With GGA-PBEsol, we obtain for In₅N₂P₃ [Cm, No. 8] (remark: doubtful: it relaxed to a cell whose proportions differ from the given one's by over 8%) a mean density of states in a window of roughly ±0.2 eV centred on EF of 0.096 states/eV per atom.

With MACE-MPA-0 (machine-learned potential), we obtain for TaV₂CN₂ [P3m1, No. 156] a B0 of 277 GPa.